Compound & Space group & Functional & Formation enthalpy [eV/atom] & measured \\
\hline
cubic NaLa$_{3}$Tl$_{4}$ & Im-3m & DFT-r2SCAN & -0.5 & - \\
rhombohedral BiNi$_{4}$O$_{8}$ & R-3m & DFT-r2SCAN & -1.0 & - \\
orthorhombic SrGa$_{2}$Se$_{4}$ & Fddd & DFT-r2SCAN & -1.2 & - \\
cubic ScMgPd$_{2}$ & Fm-3m & DFT-r2SCAN & -0.8 & - \\
orthorhombic CuInHfS$_{3}$ & Cmcm & DFT-r2SCAN & -1.1 & - \\
hexagonal Ti$_{2}$Ge$_{2}$N & P6$_{3}$/mmc & DFT-r2SCAN & -0.9 & - \\
trigonal KTh$_{2}$N$_{3}$ & P-3m1 & DFT-r2SCAN & -1.5 & - \\
Ta16S31 & R3m & DFT-r2SCAN & -1.2 & - \\
WFe2Be3 & P6/mmm & DFT-PBEsol & -0.1 & - \\
trigonal HgZn$_{7}$S$_{8}$ & P3m1 & r2SCAN+rVV10 & -0.9 & - \\
rhombohedral CaZrO$_{3}$ & R-3 & DFT-r2SCAN & -3.6 & CaZrO3 (Pnma): formation enthalpy -1765.2 kJ/mol (298 K) \\
orthorhombic Cs$_{3}$Ca$_{8}$Ni$_{8}$Ru$_{16}$Si$_{8}$P$_{16}$ & Immm & DFT-r2SCAN & -0.8 & - \\